{"formula": "4H-germanium", "case": "[0001], [11-20] shear strain component = +3%", "xc": "Tersoff (force field)", "remark": "without LO-TO splitting", "highest optical phonon frequency at Γ [cm-1]": 336, "measured": "unstrained Ge (diamond, Fd-3m): highest zone-centre phonon = 300.7 cm⁻¹ (single crystal, 298 K, Raman scattering)"}